Calculated properties

- Cd4Sb2Se [I4/mmm, #139]: WC volume 28.8 Å³/atom
- YInOTe2 [P4/nmm], on the lattice of YInOSe2: MACE-MPA-0 (machine-learned potential) Voigt–Reuss–Hill shear modulus 26.90 GPa, VRH-averaged elastic modulus E 62.71 GPa, elastic stiffness constant C11 55.35 GPa, elastic stiffness constant C12 3.24 GPa, elastic stiffness constant C13 24.94 GPa, elastic stiffness constant C33 84.39 GPa
- Cd3STe2 [P3m1]: HSE06 hybrid DFT volume 31.9 Å³/atom
- Ni2Te3 [R-3m, #166], at 4.5 GPa: r²SCAN+rVV10 computed band gap Eg 0.00 eV
- ZrPdAuIn [F-43m], -2% biaxial strain in the (111) plane: r2SCAN meta-GGA lattice constant a 6.634 angstrom, calculated density 11.60 g/cm^3, mean nearest-neighbour distance 2.843 angstrom, shortest Zr–neighbor distance in the first coordination shell 2.845 angstrom, maximum first-shell bond length around zirconium 2.953 angstrom, relative change in the (111) interplanar spacing 1.970 %
- Si9C7 [P3m1], at 8 GPa: r²SCAN+rVV10 volume 10.5 Å³/atom
- K2PdF3Cl [Amm2]: PET-MAD-S 1.6 (machine-learned potential) ΔHf -2.21 eV per atom
- wolframite-type O4ScTa, uniaxial strain ε = -2.4% along [010]: evGW0@r²SCAN computed Eg^dir 6.396 eV